Simulation summary

Compound, Symmetry, System, Functional, Result
γ-MoC, -, -, DFT-HSE06, electronic DOS in a window of about ±0.4 eV centered on the Fermi energy 0.163 states/eV per atom
MnCoFe6Pd2Ni2, "Pm, No. 6", "m/n superlattice, m = 1, n = 1", DFT-HSE06, electronic DOS in a window of about ±0.4 eV centered on the Fermi energy 0.358 states/eV per atom; electron spin polarization in an energy window around E_F -45.03 %; largest on-site spin moment 3.718 Bohr magnetons
Ta3W3Au2, R-3, 2 + 2 superlattice, DFT-r2SCAN, electronic DOS in a window of about ±0.4 eV centered on the Fermi energy 0.841 states/eV per atom
Zr2CuRh, "Cmmm, No. 65", "m/n superlattice, m = 1, n = 1", DFT-r2SCAN, electronic DOS in a window of about ±0.4 eV centered on the Fermi energy 0.878 states/eV per atom
MgZr2, "R-3m, No. 166", -, DFT-HSE06, electronic DOS in a window of about ±0.4 eV centered on the Fermi energy 0.484 states/eV per atom
MoP2, "Cmc21, No. 36", -, OFR2, electronic DOS in a window of about ±0.4 eV centered on the Fermi energy 0.184 states/eV per atom
rock-salt NbC, -, -, rMS-RPBEl, electronic DOS in a window of about ±0.4 eV centered on the Fermi energy 0.355 states/eV per atom
NbTaCo3Ir, "R3m, No. 160", -, DFT-PBEsol, electronic DOS in a window of about ±0.4 eV centered on the Fermi energy 1.402 states/eV per atom; electron spin polarization in an energy window around E_F -7.40 %; largest on-site spin moment 0.314 Bohr magnetons
PtAuIn3, "P2/c, No. 13", "m/n superlattice, m = 2, n = 2", v2-sregTM, electronic DOS in a window of about ±0.4 eV centered on the Fermi energy 0.313 states/eV per atom
Sc3Ru2Co, "P4/mmm, No. 123", -, DFT-r2SCAN, electronic DOS in a window of about ±0.4 eV centered on the Fermi energy 0.652 states/eV per atom
Sr2CdSi, "Amm2, No. 38", -, r²SCAN-L, electronic DOS in a window of about ±0.4 eV centered on the Fermi energy 0.726 states/eV per atom
Pd4Ag2AlGa, Pmmm, 1 + 1 superlattice, DFT-PBEsol, electronic DOS in a window of about ±0.4 eV centered on the Fermi energy 0.291 states/eV per atom
Zr2TiSnS2Se6, "Cm, No. 8", "m/n superlattice, m = 2, n = 2", DFT (LDA), electronic DOS in a window of about ±0.4 eV centered on the Fermi energy 0.227 states/eV per atom
RhAuIn4, P4/mmm, -, DFT-PBEsol, electronic DOS in a window of about ±0.4 eV centered on the Fermi energy 0.427 states/eV per atom; shear modulus (VRH average) 26.39 GPa; isotropic Young's modulus in the Voigt–Reuss–Hill (VRH) scheme 72.23 GPa; elastic constant C11 122.6 GPa; elastic constant C12 81.63 GPa; elastic constant C13 73.66 GPa
ErIrSi3, "I4mm, No. 107", -, DFT-PBEsol, electronic DOS in a window of about ±0.4 eV centered on the Fermi energy 1.316 states/eV per atom; electron spin polarization in an energy window around E_F -79.30 %; largest on-site spin moment 2.471 Bohr magnetons
U2SbAsSe2, "P-4m2, No. 115", "m/n superlattice, m = 1, n = 1", DFT-HSE06, electronic DOS in a window of about ±0.4 eV centered on the Fermi energy 0.374 states/eV per atom; electron spin polarization in an energy window around E_F 62.10 %; largest on-site spin moment 2.469 Bohr magnetons